interstitial H in amorphous In-Ga-Zn oxide (In:Ga:Zn = 3:2:1) (charge +1, as a hydroxyl whose O is bonded to In at 2.19 Å, In at 2.24 Å, In at 2.41 Å, with the next O 1.64 Å from H) was studied in DFT (r2SCAN) (remark: a learned potential made the glass; this method's wavenumbers just missed their lab check), where its harmonic ν(O-H) equals 3004 cm^-1, its O–H bond distance equals 1.001 Å and its net atomic charge of H from Bader analysis equals 0.61 e.
The band of the symmetric N-H stretch of weakly hydrogen-bonded NH2 bonded to Si (2 modes per cell) at the reacting site before the step N-H* + SiH3(NiPr2) → N-SiH3* + HNiPr2 on (0001) surface of β-Si3N4 bearing 6.0 NH2 and 6.0 NH per square nanometer (simulation cell of 1.5 nm²) was studied in DFT-PBEsol (remark: such values missed their lab check in r2SCAN+rVV10), where its intensity-weighted harmonic frequency ΣI_iω_i/ΣI_i equals 3368 cm^-1.
The reaction SnCl2(g) + H* → SnHCl2* (insertion in a surface bond) at a surface Ge atom next to Ge on H-covered Si(001)-2×1 (2.36 nm² cell) was studied in r2SCAN+rVV10, where its d(Sn–Ge) of the new bond in the product equals 2.60 Å and its d(Sn–H) of the new bond in the product equals 1.72 Å.
An O atom (bonded to 3 In and 1 Zn; 3.80 Å from the defect) at interstitial H (charge -1; as a hydroxyl; nearest metals Ga at 2.4 Å, In at 2.5 Å, In at 2.6 Å, Zn at 2.7 Å and In at 3.0 Å) in amorphous indium gallium zinc oxide with an atomic ratio of In:Ga:Zn = 2:1:1 was studied in LAK on r2SCAN geometries (remark: such values missed their lab check; a learned potential made the glass; it may ionize in a larger cell; metals trap two of the electrons, and in HSE06 such forms are almost never as stable as charge +1), where its C_Q (e²qQ/h) of ¹⁷O equals -2.76 MHz.
Within ωB97X-D3(BJ), the pre-reaction complex of the gas-phase ligand exchange TaI5 + BH3 → TaHI4 + BH2I (calculated as a singlet) is found to have an entropy minus the summed entropies of the isolated reactants, all at 1 bar and 298 K of -116.6 J/(mol K) and a net Hirshfeld charge on the first reactant moiety of 0.32 e.
Within one-shot HSE06 on r2SCAN+rVV10 orbitals and geometries, a substrate-free ZrO2 film 6 cation layers thick, cut parallel to the (-111) plane of the monoclinic P21/c crystal (bare, doped with 2 N for O and 1 O vacancy per 44 Å² cell, dopants in the second cation layer) (remark: not checked against measurements; the k-mesh can miss a band edge) is found to have an IP (surface near the dopants) of 7.63 eV, an IE (face away from the dopants) of 7.33 eV, a surface electron affinity on the side of the slab closer to the dopants of 3.25 eV, an E_EA at the face opposite the dopant side of 2.96 eV and a calculated band gap (counting any surface states) of 4.4 eV.
Within DFT (r2SCAN), Se on Si's site next to interstitial H in diamond cubic Si [Fd-3m] (net spin 0 μB at charge +1 and 1 μB at charge 0) (remark: depends on the cell's size; such barriers missed their lab check, and real ones can be far lower) is found to have a classical barrier for electron capture at charge state +1 (configuration-coordinate diagram) of 0.00 eV and a Marcus-theory energy barrier to electron capture, initial charge +1 of 0.00 eV.
wurtzite Ga0.75Sc0.25N with 2.08% In on the cation sublattice (unstressed single-domain crystal, disorder represented by a single Ga35Sc12InN48 quasirandom cell) was studied in DFT (r2SCAN) (remark: not checked against measurements), where its second-order elastic constant C11 equals 296 GPa, its second-order elastic constant C12 equals 136 GPa, its second-order elastic constant C13 equals 116 GPa, its second-order elastic constant C33 equals 268 GPa and its second-order elastic constant C44 equals 80 GPa.
Within PBEsol + Boltzmann transport with a constant mean free path, Sr2Cu6P5 [I4/mmm] (cell and coordinates from the r²SCAN meta-GGA) (remark: not checked against measurements) is found to have an orbital MR (B ⊥ I, Bλ = 100 T nm, three-axis average) of 4.0 %, an orbital MR (B ⊥ I, Bλ = 1000 T nm, three-axis average) of 92 %, an orbital Δρ/ρ (B ∥ I, three-axis average, Bℓ = 100 T nm) of 1.1 % and an orbital Δρ/ρ (B ∥ I, three-axis average, Bℓ = 1000 T nm) of 15 %.
Within B2GP-PLYP-D3(BJ)//ωB97X-D3(BJ), the reaction NbF5(OH2)(g) → NbF5(g) + H2O(g) (remark: not checked against measurements) is found to have a dissociation energy at 0 K of 0.80 eV.
MoO2Br2 on Mo(110) with 7.1 preadsorbed CH3 per nm² (A = 1.12 nm²) was studied in rev-vdW-DF2, where its nearest-neighbor distance from adsorbate Mo to surface Mo equals 2.40 Å, its closest Br(ads)–Mo(surf) contact equals 2.71 Å, its closest O(ads)–Mo(surf) contact equals 2.04 Å, its longest Mo-Br bond length in the adsorbate equals 2.55 Å and its longest Mo-O bond length in the adsorbate equals 2.48 Å.
Within hybrid DFT (HSE06), O vacancy close to the Si(001)/Al2O3 interface (0.2 Å into the amorphous Al2O3 from interface 1, the upper (001) face of Si against Al2O3, total charge 0, reaction: among the atoms of the O vacancy + H2, a step that breaks Si-Si, Al-O, O-Al, O-Al and H-H and forms Si-H, Si-H, Si-H and Al-H) (remark: one path at one site in one model; a more direct path may be much lower; not checked against measurements) is found to have an energy at the top of the minimum-energy path relative to the unreacted neutral site and isolated H2 of 2.09 eV.
H scission step SiH3OC(CF3)(CHC(CF3)(O))* → SiH2OC(CF3)(CHC(CF3)(O))* + H* on the (111) facet of Cu was studied in rev-vdW-DF2 (remark: this method missed its lab check; it probably has a faster way to split), where its activation energy from the adsorbed reactant equals 0.14 eV and its TS energy vs. gas-phase reactant equals -0.64 eV.
Within PBEsol + dilute-defect thermodynamics, IrSi (iridium monosilicide) [Pnma] (Ir excess of 0.2 at.%) (remark: the same calculation in r2SCAN missed its lab check on diffusion in compounds; the perfect crystal would probably distort at 0 K; the crystal distorts easily, so it may depend on the cell; may not be converged with the cell's size) is found to have a c-axis effective activation energy for diffusion mediated by Si interstitials at 300 °C, E_f + E_m of 4.40 eV.
Within PBEsol (partly with r2SCAN force constants) + T-matrix and Boltzmann transport, a substitutional Sc impurity at the C site in 4H-silicon carbide (4H, C(h) site, q = +1, Sc off-site in an interstitial-vacancy-like geometry, no phonon-carrier scattering, n_def = 1e20 cm⁻³, isotropic average) (remark: the same calculation in r2SCAN missed its lab check on dopants that give free carriers; the defect's scattering is probably a little low; from a small supercell, whose images affect the defect strongly) is found to have a phonon thermal conductivity at 300 K with mean free paths limited to 20 nm by boundary scattering of 19.9 W/(m·K), a phonon thermal conductivity at 300 K with mean free paths limited to 100 nm by boundary scattering of 37.6 W/(m·K) and a phonon thermal conductivity at 300 K with mean free paths limited to 1000 nm by boundary scattering of 71.2 W/(m·K).
The etch step (*Ge)(*GeH)GeF2 + HF(g) + H2O(g) → (*Ge)GeF3 + *GeH2 + H2O(g) (HF breaking the Ge-Ge chain bond, with H2O as the proton's relay; once the site has reacted with 1 HF) on Ge(110), with one H on each top Ge atom (1.36 nm² cell) was studied in rev-vdW-DF2//r2SCAN+rVV10 (remark: r2SCAN+rVV10 missed its lab check on barriers), where its intrinsic activation barrier (referenced to the adsorbed reactants) equals 1.50 eV, its transition-state energy relative to the separated reactants equals 0.61 eV and its backward activation energy E_a,b (adsorbed products as reference) equals 0.71 eV.
the yttrium–osmium neutral-atom pair in isolation (in the lowest electronic state located) was studied in scalar-relativistic r2SCAN, where its HOMO eigenvalue at an interatomic distance of 0.35 Å equals -4.65 eV, its HOMO eigenvalue at an interatomic distance of 0.4 Å equals -3.42 eV, its HOMO eigenvalue at an interatomic distance of 0.45 Å equals -1.46 eV, its HOMO eigenvalue at an interatomic distance of 0.5 Å equals -1.97 eV, its HOMO eigenvalue at an interatomic distance of 0.6 Å equals -2.27 eV and its HOMO eigenvalue at an interatomic distance of 0.7 Å equals -2.15 eV.
Within DFT (r2SCAN), a substitutional C impurity at the S site next to a substitutional C impurity at the S site in tungstenite (tungsten disulfide) [P63/mmc] (2H polytype, at the measured lattice, charge -2, atom: S with 3 W at 2.39 to 2.42 Å, 3.2 Å from the defect) is found to have a ground-state Bader charge of S of -0.73 e and a defect-induced change in the Bader charge on sulfur of -0.04 e.
Within ωB97X-D3(BJ), gaseous CuCp(PH3) (name: (cyclopentadienyl)(phosphine)copper) is found to have a charge on the Cu atom from Hirshfeld population analysis (HPA) of 0.31 e, a charge on the Cp moiety from Hirshfeld population analysis of -0.41 e and a Hirshfeld charge of the phosphine ligand of 0.10 e.
Within DFT (r2SCAN), Si substituting for Mo at the asymmetric 60° grain boundary (-9 3 4)/(-5 -1 20) in C11b MoSi2 (lowest arrangement found, 1.66 antisite atoms per nm²) (remark: not checked against measurements) is found to have a ⟨E_seg⟩ per antisite atom (bulk MoSi2 substitutional reference, negative if bound) of -5.00 eV.
Within harmonic transition-state theory on RPBE//rev-vdW-DF2, the reaction dmap* → CH3CHCH2N(CH3)CH3* + O* on Al-terminated θ-CuAl2(001) (dmap: 1-dimethylamino-2-propoxide) (remark: a structure isn't fully relaxed) is found to have a log₁₀ of the forward rate constant k_f (s⁻¹) at 200 °C of 3.8, a log₁₀ of the forward rate constant k_f (s⁻¹) at 300 °C of 5.5, a log₁₀ of the forward rate constant k_f (s⁻¹) at 400 °C of 6.8 and a log10(k_rev/s⁻¹) at 300 °C, per site at unit coverages of -7.1.
the Al(111)/wz-Al0.67Sc0.33N(0001)/Al(111) heterostructure under short-circuit conditions (8 cation planes thick, ordered alloy with zigzag chains of the rarer cation, fcc Al strained to fit the film, abrupt single-domain model, with 1 N added for each outermost cation at its top interface, polarized away from the top interface, at the interface that the polarization points away from) was studied in r2SCAN+rVV10 (remark: not checked against measurements; an electrode reconstructed), where its out-of-plane separation Δz between the film's outermost cations and the electrode's terminating plane equals 2.98 Å, its rumpling of the electrode's first atomic plane equals 2.48 Å, its areal Bader charge density of the nearer half of the electrode equals 30.78 e/nm², its mean QTAIM charge of the outermost N atoms in the film equals -2.32 e and its greatest out-of-plane protrusion of the film's N atoms past its interfacial cation layer equals 2.97 Å.
the aqueous conversion of [Ru(NH2OH)(OH)(H2O)4]²⁺ (octahedral, doublet, ligand bound by 1 amine N, protonated at O on N) to [Ru(NH2OH)(OH)(H2O)4]²⁺ (octahedral, doublet, ligand bound by 1 O on N, protonated at amine N) (ligand, in any protonation state: hydroxylamine) was studied in PBE0-D3(BJ)/SMD//B3LYP-D4 with no outer waters (remark: not checked against measurements), where its change in standard Gibbs free energy at 25 °C equals 7.1 kJ/mol.
Within CCSD(T)//PBE0-D3(BJ), the gas-phase reaction La(NEt2)3 → LaH(NEt2)2 + EtN=CHMe (remark: not checked against measurements) is found to have a reaction enthalpy ΔH_r at T = 298 K of 177.0 kJ/mol.